Simulation summary

Crystal & Space group & Method & Remark & Formation energy per atom [eV atom⁻¹] \\
\hline
tetragonal TiGeO$_{4}$ & P-42$_{1}$m, no. 113 & DFT-PBEsol & doubtful: it includes the strain energy of another functional's geometry & -2.38 \\
strontium bismuth niobium telluride Sr2BiNbTe6 & P-3m1, No. 164 & DFT-PBEsol & - & -0.57 \\
SnC5 & P3m1 & DFT-PBEsol & - & 1.13 \\
L12 AuAg$_{3}$ & Pm-3m, no. 221 & DFT-r2SCAN & - & -0.06 \\